First-principles data

According to r2SCAN+rVV10, a trigonal CuScS<sub>2</sub>(11-20)/orthorhombic MgB<sub>7</sub>(011) stack has a work of separation of 1.91 J/m², a shortest distance across of 1.96 Å and an interface dipole of -0.66 eV.
According to r2SCAN+rVV10, an α-Ta(110)/marcasite-type NiSb<sub>2</sub>(110) stack has a work of separation of 3.41 J/m², a shortest distance across of 2.56 Å and a contact potential of 0.19 eV.
At the r2SCAN+rVV10 level, F-43m BP(110) on F-43m ZnSe(110) shows a work of separation of 0.92 J/m², a shortest distance across of 2.09 Å and an interface dipole of 0.76 eV.
At the r2SCAN+rVV10 level, Fm-3m CaTe(100) on P42/nmc HfO2(001) shows a work of separation of 0.76 J/m², a shortest distance across of 2.25 Å and an interface dipole of -0.42 eV.
At the DFT-r2SCAN level, an interfacial In_Ge or In_Si defect in the Si<sub>0.5</sub>Ge<sub>0.5</sub>/Si(110) heterostructure (0.6 × 10¹⁴ atoms per square centimeter) (remark: the alloy is an ordered stand-in) shows a segregation energy (from the interior of Si) of -0.20 eV and a segregation energy (from the interior of Si0.5Ge0.5) of 0.02 eV.
At the r2SCAN with HSE06 band edges level, the TiSi<sub>2</sub>/Ga<sub>2</sub>AsP(110) interface (remark: this method failed a lab check: a barrier's change between two contacts on one III–V crystal; this method failed a lab check: a barrier's change between two nitrides or other such compounds on Si or Ge) shows an electron barrier of 1.01 eV and a hole barrier of 0.80 eV.
According to r2SCAN+rVV10, a tetragonal WSi<sub>2</sub>(110)/rhombohedral ZnTiO<sub>3</sub>(0001) stack has a shortest distance across of 2.41 Å and an interface dipole of 0.16 eV.
According to r2SCAN+rVV10 with HSE06 band edges, a film of rhombohedral BaTiO<sub>3</sub>(11-20) on rhombohedral BaGeF<sub>6</sub>(01-12) has a valence offset (film less substrate) of 3.60 eV and a conduction offset (film less substrate) of -1.29 eV.
At the r2SCAN+rVV10 with HSE06 band edges level, a tetragonal MoSi<sub>2</sub>(001) contact on orthorhombic perovskite YScO<sub>3</sub>(001) (remark: this method failed a lab check: a barrier's change between two metals on one substrate) shows an electron barrier of 2.41 eV and a hole barrier of 3.89 eV.
According to DFT-r2SCAN, the AuGa/Ge(001) interface has an interface energy of 0.68 J/m².
At the DFT-r2SCAN level, a Ca/Al<sub>2</sub>O<sub>3</sub> gate stack (remark: a learned potential made the glass; this method failed a lab check: effective work function on HfO₂) shows an effective work function of 3.263 eV.
According to DFT-r2SCAN, N substituting for C at the SiO<sub>2</sub>/4H-SiC(0001) interface (1.74 × 10¹⁴ atoms per square centimeter) (remark: a nearly equal site gives another shift; includes band bending; a lone dopant may differ; an idealized interface; this method failed its lab check) has a potential step from the dopant (rise of SiO2's bands against SiC's) of -1.24 eV.